r2SCAN+U run on Ba2Ni2O5 in R-3m finished: net magnetization = 0.00 μB per atom
r2SCAN+rVV10 run on MoSn2O7 in #4 finished: net magnetization = 0.00 μB per atom
r2SCAN+U run on FeNi2F7 in #4 finished: net magnetization = 0.00 μB per atom
r2SCAN+rVV10 run on Mo2YKO8 in #60 finished: net magnetization = 0.00 μB per atom
r2SCAN+rVV10 run on CaY2Te4 in C2/m finished: net magnetization = 0.00 μB per atom
r2SCAN+rVV10 run on Mg5Se3 in #164 finished: net magnetization = 0.00 μB per atom
r2SCAN+rVV10 run on SnHg2Cu2Se5 in #1 finished: net magnetization = 0.00 μB per atom
DFT-r2SCAN run on Co2La3C3 in #139 finished: net magnetization = 0.00 μB per atom
DFT-r2SCAN run on Co3Ta in #51 (remark: the magnetic order is undecided) finished: net magnetization = 1.16 μB per atom
r2SCAN+U run on VRu2O5 in #141 finished: net magnetization = 0.12 μB per atom
DFT-r2SCAN run on Ca3SiSe5 in #160 finished: net magnetization = 0.00 μB per atom
r2SCAN+U run on Ru2NiCuO6 in #2 finished: net magnetization = 0.10 μB per atom
DFT-r2SCAN run on MoWBeZnN4 in #156 finished: net magnetization = 0.00 μB per atom
DFT-r2SCAN run on Fe4Rh3Ir9 in P-42m finished: net magnetization = 0.00 μB per atom
r2SCAN+rVV10 run on Cs8MnGa7O16(OH)4 in P1 finished: net magnetization = 0.00 μB per atom
DFT-r2SCAN run on Sr3AuPO2 in Pmm2 finished: net magnetization = 0.00 μB per atom
DFT-r2SCAN run on Ag2RuCO2F6 in P-1 (remark: the magnetic order is undecided) finished: net magnetization = 0.17 μB per atom
DFT-r2SCAN run on perovskite lanthanum indate finished: net magnetization = 0.00 μB per atom
DFT-r2SCAN run on PtZr4Si4 in #14 finished: net magnetization = 0.00 μB per atom
DFT-r2SCAN run on W26Ge in #229 finished: net magnetization = 0.00 μB per atom
r2SCAN+U run on MnSr4O6 in #167 finished: net magnetization = 0.00 μB per atom
r2SCAN+rVV10 run on AlFeSb in #156 (remark: the magnetic order is undecided) finished: net magnetization = 0.83 μB per atom
rev-vdW-DF2 run on BiSbCl8 in #14 finished: net magnetization = 0.00 μB per atom
r2SCAN+rVV10 run on CaC2As2 in #6 finished: net magnetization = 0.00 μB per atom
DFT-r2SCAN run on Ag2CdGeO4 in C2/m finished: net magnetization = 0.00 μB per atom
DFT-r2SCAN run on NiVC in #131 finished: net magnetization = 0.00 μB per atom
DFT-r2SCAN run on K3SiTe3 in #12 finished: net magnetization = 0.00 μB per atom
SCAN run on BaB3C2N in #5 finished: net magnetization = 0.00 μB per atom
DFT-r2SCAN run on MnCo3O8 in #164 finished: net magnetization = 0.00 μB per atom
r2SCAN+U run on MnSr3AsF5 in #166 finished: net magnetization = 0.00 μB per atom
DFT-r2SCAN run on GaAuSiO5 in #8 finished: net magnetization = 0.00 μB per atom
DFT-r2SCAN run on TcMoC2 in #166 finished: net magnetization = 0.00 μB per atom